## NaNCO (space group R3m, no. 160), (112̄0) facet, 3.5 Å film
HSE06@PBE results
calculated minimum vertical band gap: 6.351 eV

## Ge₄SnC₃ (space group P3m1, no. 156)
GFN1-xTB (tight binding) results
DOS within ~0.4 eV of EF: 0.131 states/eV per atom

## CuAu-type LiBi, germanium replacing bismuth (Ge_{Bi}), 1 in 16
r2SCAN results
ΔE_sub: 0.67 eV

## YCI, sheet
PBEsol results
DOS within ~0.4 eV of EF: 0.244 states/eV per atom

## InAl5Sb6 (space group C222), neutral Al vacancy (site 2 of 3), 24-atom cell
HSEsol results
remark: doubtful
total magnetic moment per cell: 0.000 μB
largest single-site spin moment (m_max): 0.000 μB

## orthorhombic ZnSb (space group Pbca, no. 61), (100) facet, 9.4 Å film
LDA results
IP: 4.98 eV

## Nb2MoCo9 (space group R3m)
PBE results
DOS within ~0.4 eV of EF: 0.960 states/eV per atom

## TaNbAsP (space group Cm, no. 8)
HSE06 results
calculated E_gap (HOMO-LUMO): 0.084 eV

## TiMo2 (space group P21/m), (010) surface, 8.8 Å film
PBEsol results
surface energy γ: 2.72 J/m^2

## AuAg₃, thin (0001)-oriented layer, about 7 Å thick, with Pt for the outermost Ag
PBEsol results
E_vac − EF: 5.88 eV

## VO₂, thin (100)-oriented layer, about 11 Å thick, with S for the outermost O
WC results
net magnetization: 0.33 μ_B/atom

## cubic BAs (space group F-43m), (110) surface, 21.9 Å film
SCAN results
IP: 5.26 eV

## BiSbTe₃ (space group C2/m, no. 12), freestanding sheet, 1 layer
HSE06@PBE results
IP: 5.29 eV

## SrZrO₃ (space group Pnma, no. 62), (001) facet, 5.8 Å film
r2SCAN+rVV10 results
electron affinity χ: 1.75 eV

## Rh₂Bi (space group Fm3̄m, no. 225), germanium replacing bismuth (Ge_{Bi}), 1 in 8
MACE-MPA-0 (machine-learned potential) results
ΔE_sub: -1.46 eV

## Ba₂Mn₂OSe₂F₂ (space group I4/mmm, no. 139), (100) facet, 4.2 Å film
AM05 results
remark: doubtful: it includes the strain energy of another functional's geometry
surface energy γ: 0.62 J/m^2

## In₃PSb₂ (space group Imm2, no. 44), (010) facet, 20.1 Å film
PBE+D3(BJ) results
IP: 4.55 eV

## MgCdS₂ (space group R3m, no. 160), chlorine replacing sulfur (Cl_{S}) (next to 1 Cd and 3 Mg), 1 in 14
PET-OMat-S (machine-learned potential) results
ΔE_sub: 0.16 eV

## Al2AsBi (space group R3m), (11-20) surface, 4.2 Å film
PBE+D3(BJ) results
IP: 5.05 eV

## Cd₂HgZn₂S₅ (space group R3m, no. 160)
MACE-MPA-0 (machine-learned potential) results
C44: 15.52 GPa
Hill-averaged Poisson ratio: 0.347
longitudinal wave velocity of the polycrystalline aggregate: 4.010 km/s
shear sound speed (polycrystalline): 1.943 km/s
Debye temperature (elastic): 225.5 K

## Ti₃TaSi₄ (space group Pmmm, no. 47)
revTPSS results
DOS within ~0.4 eV of EF: 0.565 states/eV per atom

## 1T-HfSe₂ (space group P3̄m1, no. 164), freestanding sheet, 1 layer
LDA results
IP: 5.67 eV

## Sn₃S₂Se₄ (space group R3, no. 146), freestanding sheet, 1 layer
PBE+D3(BJ) results
electron effective mass m*: 0.34 m_0

## Y3Sc2InN6 (space group Pmm2), neutral N vacancy (site 4 of 6), 24-atom cell
PBEsol results
mean outward relaxation of the nearest neighbours around the defect: 0.045 Å
largest displacement of a host atom: 0.116 Å